| compound | case | functional | remark | result |
|---|---|---|---|---|
| a-InGaO (In:Ga = 2:1) | O atom (bonded to 3 In and 1 Ga at 1.86 to 2.37 Å), quenched sample no. 8, free of defects | LAK on r2SCAN geometries | such values missed their lab check; a learned potential made the glass | quadrupole coupling C_Q of ¹⁷O -2.49 MHz |
| a-InGaZnO (In:Ga:Zn = 3:1:1) | O atom (neighbours Ga at 1.85 Å (which has 4 O), In at 2.07 Å (6 O), In at 2.14 Å (6 O)), quenched sample no. 5, free of defects | r2SCAN ΔSCF | not checked against measurements; a learned potential made the glass | core-level O 1s binding-energy shift (relative to its element's mean in the defect-free film) 0.32 eV |
| clean Mo(110) surface | band of the in-plane vibration of H bonded to three Mo (the highest in wavenumber of 3 such; one mode per cell) at the reacting site after the step SiH3* → SiH2* + H* (earlier: SiH4 dissociates at its bond to H), cell covering 1.1 square nanometres | PBEsol | such values missed their lab check in r2SCAN+rVV10; the product may have lower forms | harmonic wavenumber 930 cm-1 |
| O vacancy close to the GaAs(110)/HfO₂ interface | 0.8 Å into the amorphous HfO2 from interface 1, the upper (110) face of GaAs against HfO2, at a site bonded to 1 Ga + 2 Hf | r2SCAN | one site in one model; a metastable level in HSE06; the glass itself may hold the carrier; not converged with the cell's size; the same calculation in HSE06 missed its lab check | transition level above valence band of GaAs (0/-1) 0.83 eV; transition level above valence band of GaAs (-1/-2) 0.84 eV |
| initially bare GaAs(110), after adsorbing 5.9 F per nm² | reaction HF(g) → F(surface) + 1/2 H2(g), 1.35 nm² cell | RPBE//r2SCAN+rVV10 | r2SCAN+rVV10 missed its lab check on metals; a rebuilt layer, which a real surface needn't reach | mean reaction energy (from zero up to this coverage) -0.51 eV |
| reaction 2 Co(iPr-amd)2(g) + 1/2 Si2Cl6(g) → Co2Si(s) + 7/2 CH3CH(CH3)NC(CH3)NC(CH3)CH3(g) + CH3CHCH2(g) + 1/2 CH3CN(g) + 3 HCl(g) + 1/2 NH3(g) | iPr-amd: N,N'-diisopropylacetamidinate | ωB97M(2) with measured sublimation enthalpies and rev-vdW-DF2's formation energy of the solid | the same calculation in ωB97M-V missed its lab check | reaction enthalpy at 298 K 3.59 eV |
| tetragonal (P4mm) BaTiO₃(001) sandwiched between short-circuited V(001) electrodes | 17 cation planes thick, ending in BaO, bcc V strained to fit the film, started as one domain, polarity named as it started, planes counted from the interface that the polarization points away from | r2SCAN+rVV10 | not checked against measurements; the electrode is strained by up to 5.9%; the film split into two opposed domains, so its polarization and field are only means | mean cation Bader charge in cation plane 13 1.56 e; mean cation Bader charge in cation plane 14 2.25 e; mean cation Bader charge in cation plane 15 1.56 e; mean cation Bader charge in cation plane 16 2.21 e; mean cation Bader charge in cation plane 17 1.43 e |
| an O vacancy with added H near the interface of HfO2 on GaN(0001) | 0.8 Å into the amorphous HfO2 from interface 1, the Ga face, (0001), of GaN against HfO2 | HSE06 | one site in one model; the passivant doesn't stay bonded at the defect | net spin moment (charge state +2) 1 μB; length of the H atom's shortest bond, to O (charge state +2) 0.968 Å; intrinsic atomic orbital (IAO) charge of the H atom (charge state +2) 0.40 e; largest Hirshfeld spin of one atom, on Ga (charge state +2) 0.37 μB |
| vacant As site close to the coherent, pseudomorphic In₀.₅Al₀.₅As/In₀.₅Ga₀.₅As(001) interface | 5.1 Å into In₀.₅Al₀.₅As from interface 1, local environment 2 Al + 2 In | HSE06 | one site in one model; one charge is only metastable; the defect moves or rebonds away from this site; not converged with the cell's size; this method missed its lab check; includes rebonding | mass-weighted displacement ΔQ between the charge states (-1/-3) 19.0 amu^½ Å |
| the reaction cyclo[CH(SiI3)CHCHCHCH]* → cyclo[CH(SiI2)CHCHCHCH]* + I* on Si/Ti-terminated C54-TiSi2(131) (axes a < b < c) | - | rev-vdW-DF2 | not checked against measurements | reaction energy (each species adsorbed separately) -2.16 eV |
| amorphous In-Zn oxide (In:Zn = 1:2) | O atom (neighbours Zn at 1.96 Å (which has 4 O), Zn at 2.03 Å (4 O), Zn at 2.05 Å (4 O), Zn at 2.24 Å (5 O)), defect-free, quenched sample 2, 1 eV broadening, energy scale calibrated to ZnO's measured peak | r2SCAN with a full core hole | such values missed their lab check; a learned potential made the glass | onset of the O K-edge absorption (where the cross-section reaches 0.25 Mb) 531.55 eV; centroid of the O K-edge absorption (over 528 to 548 eV) 538.22 eV; peak energy of the O K-edge absorption (1st of 3 peaks) 533.3 eV; peak energy of the O K-edge absorption (2nd of 3 peaks) 538.3 eV; peak energy of the O K-edge absorption (3rd of 3 peaks) 543.8 eV |
| the gas-phase reaction MoCp2 + cyclo[NHSiH2NHSiH2] → MoH(cyclo[NSiH2NHSiH2])Cp2 | second reactant: a molecular model of a silazane ring of two Si; surface modeled: silicon nitride | ωB97M-V//ωB97X-D3(BJ) | - | Eckart tunneling factor at the highest transition state (100 °C, singlet path) 2.7; Eckart tunneling factor at the highest transition state (200 °C, singlet path) 1.8; Eckart tunneling factor at the highest transition state (300 °C, singlet path) 1.5; Eckart tunneling factor at the highest transition state (400 °C, singlet path) 1.3 |
| In substituting for P near the interface between Al₂O₃ and In-terminated InP(001) | 7.8 Å into the InP from interface 2, the lower cation-terminated (001) face of InP against Al2O3, at a site bonded to 4 In, Fermi level at the VBM of InP, against tetragonal In and black P | HSE06 | one site in one model; includes a wider rearrangement of the stack; its depth differs with its charge; a hybrid's energy for a metal is a doubtful reference; not checked against measurements | formation energy (charge +4) 1.67 eV |
| fluorine-terminated rutile SnO₂(110) at 9.3 F nm⁻² | ligand transfer F* + Si(CH3)4 → CH3* + SiF(CH3)3, which hands CH3 to a top Sn atom (originally bonded to 5 O and 1 F), simulation cell with a 1.29 nm² cross-section parallel to the surface | rev-vdW-DF2//r2SCAN+rVV10 | not checked against measurements; sensitive to the slab's thickness | adsorption energy before reaction (negative if bound) -0.50 eV; reaction energy (from the separated reactants to the adsorbed products, before desorption) -0.70 eV; reaction energy (from the separated reactants to the separated products, in the surface's lowest form found) -1.21 eV |
| substitutional P on Ir sites at the IrAl(110)/TaN(0001) interface (WC-type TaN, Ta-terminated) | on the most open Ir position, 1 solute per 1.14 nm², 9:16 surface-cell ratio, 5.9° in-plane rotation, TaN under -0.4% and -4.2% strain | r2SCAN | not checked against measurements; an idealized interface, with no sites tried inside the TaN | segregation energy from a substitutional site in bulk IrAl (negative if bound) -2.09 eV |
| aqueous-phase scission of the zirconium–oxygen bond in Zr(OH)₃-OZr(OH)₃ (a molecular model for ZrO₂) by the F⁻ ion | microsolvated by 4 extra waters, 1 mol/L etchant, metal binds the entering ligand first | ωB97M-V/C-PCM//B3LYP-D4 | this method missed its lab check; includes the metal's uptake of water; the metal may hold too few waters; forms with a further bridge, which can be much lower, were left out | Gibbs energy of the reactant complex relative to the separated reactants (25 °C) -131.7 kJ/mol; Gibbs energy of the first transition state relative to the separated reactants (Zr-F forms, 25 °C) -102.1 kJ/mol; Gibbs energy of the intermediate relative to the separated reactants (with the bond whole and a new group other than water on the metal, 25 °C) -178.3 kJ/mol; Gibbs energy of the second transition state relative to the separated reactants (Zr-O breaks, 25 °C) -124.3 kJ/mol; Gibbs energy of the product complex relative to the separated reactants (25 °C) -153.8 kJ/mol |